{"formula": "orthorhombic Ti3Ru", "sg": "No. 71", "case": "(010) facet, 4.4-Å-thick slab", "xc": "hybrid DFT (HSE06)", "N(E) within ~0.2 eV of EF [states/eV per atom]": 1.037}
{"formula": "cubic HfZrMoIr", "sg": "No. 216", "case": "(110) facet, 11.5-Å-thick slab", "xc": "HSEsol+SOC", "N(E) within ~0.2 eV of EF [states/eV per atom]": 0.634}
{"formula": "Rb", "case": "(001) film, about 11 Å thick, with Cs for the outermost Rb", "xc": "DFT-PBEsol", "remark": "doubtful", "N(E) within ~0.2 eV of EF [states/eV per atom]": 1.257}
{"formula": "orthorhombic VMo3", "sg": "No. 71", "case": "(010) facet, 8.7-Å-thick slab", "xc": "hybrid DFT (HSE06)", "remark": "doubtful", "N(E) within ~0.2 eV of EF [states/eV per atom]": 0.584}
{"formula": "ScZr2Rh4Zn", "sg": "R-3m", "case": "(11-20) surface, 4.5 Å film", "xc": "hybrid DFT (HSE06)", "N(E) within ~0.2 eV of EF [states/eV per atom]": 0.336}
{"formula": "TaNiCu", "sg": "P-6m2", "xc": "DFT-PBEsol", "N(E) within ~0.2 eV of EF [states/eV per atom]": 0.675, "mean Fermi velocity ⟨vF⟩ [10⁵ m/s]": 4.550, "G_VRH [GPa]": 79.62, "polycrystalline Young's modulus (Hill) [GPa]": 212.6, "elastic stiffness constant C11 [GPa]": 347.7, "elastic stiffness constant C12 [GPa]": 181.0}
{"formula": "La6IrSn2", "sg": "P-62m", "case": "(10-10) surface, 14.7 Å film", "xc": "vdW-DF-cx", "N(E) within ~0.2 eV of EF [states/eV per atom]": 1.100}
{"formula": "hexagonal La3FeGa3Ge2", "sg": "No. 189", "xc": "hybrid DFT (HSE06)", "N(E) within ~0.2 eV of EF [states/eV per atom]": 0.280}
{"formula": "tetragonal TaRh2", "sg": "No. 141", "case": "(001) facet, 17.9-Å-thick slab", "xc": "DFT-PBEsol", "N(E) within ~0.2 eV of EF [states/eV per atom]": 0.560}
{"formula": "tetragonal MgY4In3", "sg": "No. 139", "case": "(100) facet, 5.2-Å-thick slab", "xc": "DFT-PBEsol", "N(E) within ~0.2 eV of EF [states/eV per atom]": 1.288}
{"formula": "hexagonal Mg4Pd2GaAl", "sg": "No. 187", "case": "(11-20) facet, 10.9-Å-thick slab", "xc": "DFT-PBEsol", "N(E) within ~0.2 eV of EF [states/eV per atom]": 0.518}
{"formula": "tetragonal Ti2CrRh", "sg": "No. 123", "case": "(110) facet, 10.6-Å-thick slab", "xc": "DFT (r2SCAN)", "N(E) within ~0.2 eV of EF [states/eV per atom]": 0.672, "spin polarisation in the vicinity of the Fermi level [%]": -54.89, "maximum atom-resolved spin moment [μ_B]": 3.233}
{"formula": "monoclinic Zr4NiS8", "sg": "No. 12", "case": "(100) facet, 12.5-Å-thick slab", "xc": "hybrid DFT (HSE06)", "N(E) within ~0.2 eV of EF [states/eV per atom]": 0.242, "spin polarisation in the vicinity of the Fermi level [%]": -19.62, "maximum atom-resolved spin moment [μ_B]": 1.417}
{"formula": "YAu2Ga2", "sg": "P4/nmm", "case": "(100) surface, 4.3 Å film", "xc": "hybrid DFT (HSE06)", "remark": "doubtful: the cells may differ in a second way, such as a distortion that only some of them made, so their differences needn't come from the stated change", "N(E) within ~0.2 eV of EF [states/eV per atom]": 0.600}
{"formula": "RuPdGa2", "sg": "Fm-3m", "case": "(110) surface, 6.4 Å film", "xc": "DFT-PBEsol", "remark": "doubtful", "N(E) within ~0.2 eV of EF [states/eV per atom]": 0.565}
{"formula": "rhombohedral Sc2InS", "sg": "No. 166", "case": "(11-20) facet, 7.1-Å-thick slab", "xc": "DFT (r2SCAN)", "N(E) within ~0.2 eV of EF [states/eV per atom]": 0.667}